| compound | system | method | remark | segregation energy relative to a substitutional site in bulk Mo (negative = favorable segregation) [eV] |
|---|---|---|---|---|
| Ni segregant at the Σ3 (111)[1-10] STGB in bcc Mo | most compressed Mo substitutional site, solute coverage 1/0.69 nm⁻² | DFT-r2SCAN | this method missed its lab check | -1.59 |